Calculated properties

amorphous ternary oxide containing indium and gallium in a mole ratio of 3 to 1, O atom (bonded to 2 In and 2 Ga; 2.99 Å from the defect) at an O vacancy holding two H (charge 0; as two H on metals; the missing O was bonded to 2 In and 2 Ga; nearest metals Ga at 1.8 Å, In at 2.3 Å, Ga at 2.5 Å, In at 2.6 Å and Ga at 3.5 Å); DFT-r2SCAN (remark: such values missed their lab check; a learned potential made the glass); ¹⁷O quadrupolar coupling constant C_Q 3.16 MHz; quadrupolar asymmetry parameter ηQ 0.67
Al(CH3)F(ads) → Al(CH3)(ads) + F(ads) on the Rh(100) surface; rev-vdW-DF2 (remark: this method puts whole depositions too far uphill); reaction energy for separately adsorbed reactants and products 0.79 eV
RhAl (Pm-3m), P trapped at a vacancy of Al, P next to 8 Rh and 6 Al; PBEsol on rescaled r2SCAN geometries (remark: not checked against measurements; the small cell strains the interstitial, raising its energy); interstitial P–vacancy binding energy without zero-point correction (positive = attractive) 5.32 eV; vacancy trap binding energy for the phosphorus interstitial (attraction positive, r2SCAN ZPVE included) 5.36 eV
OH-terminated α-cristobalite SiO2(101) with 4.9 single Si-OH groups per nm², band of the C-C stretch of CH bonded to two C and Ru (mixed with the bend of CH bonded to two C and Ru; C-C stretch of CH2 bonded to two C; the higher in wavenumber of 2 such; one mode per cell) at the reacting site before the step O-Ru(EtCp)* + N2H4 → O-Ru(NHNH2)* + EtCpH (earlier: Ru(EtCp)(dmpd) binds at O-H and loses dmpd as Hdmpd; dmpd = 2,4-dimethylpentadienyl), slab model with a cell area of 1.6 nm²; DFT-PBEsol (remark: another conformer than in r2SCAN+rVV10); bond length averaged over the stretching bonds 1.442 Å
reaction Ru(Me-amd)* → Ru* + Me-amd* on Ru(10-15) precovered with 13.3 O per nm², 1.35 nm² cell, Me-amd: N,N'-dimethylacetamidinate; RPBE//rev-vdW-DF2 (remark: the layer rearranges into a higher form than its reference, and a lower one may exist; the search may have missed a lower arrangement of the layer; no saddle, and the path may rise further); E_max(proposed path) − E(separately adsorbed products) 0.01 eV
Ga-on-Si substitution near the Si3N4/polar Al0.25Ga0.75N interfaces, 3.7 Å into the amorphous Si3N4 from interface 2, the N face, (000-1), of Al0.25Ga0.75N against Si3N4, at a site bonded to 4 N; HISS (remark: one site in one model; shallow levels aren't counted); stable charge state q for EF anywhere in the Al0.25Ga0.75N band gap -1 e
F dopant at the O site of amorphous Ga-Zn-O with cation ratio Ga:Zn = 5:1, at an O site with original Ga–O bond lengths of 1.84, 1.88 and 1.90 Å, EF at the CBM, referenced to ½F2 and ½O2; HISS (remark: a learned potential made the glass; not checked against measurements; one site in one model); ΔEf (charge +1) 0.73 eV
the aqueous oxidation of the Ge-Si bond of GeH(GeH3)2-SiH3 (a cluster model of SiGe) by HO2⁻, 3 further explicit waters, etchant at 1 mol/L, multistep oxidation; r2SCAN-D4/SMD//B3LYP-D4 (remark: this method missed its lab check; ωB97M-V's barriers for Ge and SiGe are far above those from measured etch rates); log10 of the Eyring rate constant per bond (s⁻¹) at 25 °C and 1 M etchant 7.3
MgAl2O4 spinel (Fd-3m), Rh on Mg's site; DD-RSH-CAM; distance between Rh and its nearest neighbor O in the +3 charge state 1.80 Å; off-centre displacement of the Rh atom at charge +3 0.00 Å; distance between Rh and its nearest neighbor O in the +2 charge state 1.87 Å; off-centre displacement of the Rh atom at charge +2 0.07 Å; distance between Rh and its nearest neighbor O in the +1 charge state 1.99 Å; off-centre displacement of the Rh atom at charge +1 0.00 Å
a-InGaZnO (In:Ga:Zn = 4:1:1), In atom (bonded to 6 O; 3.80 Å from the defect) at an O vacancy with one H 2.9 Å away (charge -1; as H on metal; the missing O was bonded to 3 In and 1 Zn; the metals nearest to the vacant site are In at 1.9 Å, In at 2.1 Å, Zn at 2.2 Å, In at 2.2 Å and In at 3.6 Å); DFT-r2SCAN (remark: such values missed their lab check, which had only other elements; a learned potential made the glass; it may ionize in a larger cell; metals trap two of the electrons, and in HSE06 such forms are almost never as stable as charge +1); nuclear quadrupole interaction constant C_Q(¹¹⁵In) 361 MHz; quadrupolar asymmetry parameter ηQ 0.32
polar orthorhombic (Pca21) ZrO2 with Sc on 12.5% of the cation sites and compensating vacancies on 3.12% of the O sites, (001) film at 0% biaxial strain, one quasi-random Zr28Sc4O62 cell, uniform polarization reversal through the tetragonal structure; HSE06 on r2SCAN+rVV10 geometries (remark: not checked against measurements); ferroelectric switching barrier 13.7 meV per formula unit
monoclinic zirconia (P21/c, No. 14), N–Nb complex (N_O–Nb_Zr), charge -1, spin 1/2, on the O site with 4 Zr at a mean 2.21 Å, about C1 symmetry, nucleus: O with 3 Zr at 2.13 to 2.25 Å and 1 Nb at 2.28 Å, 2.28 Å from the atom with the most spin; r2SCAN on HSE06 geometries (remark: in a test radical the isotropic part was over 25% off the all-electron value); a_iso(¹⁷O) -3.79 MHz; ¹⁷O anisotropic HFCC A_aniso (A∥ = A_iso + 2A_aniso) -2.83 MHz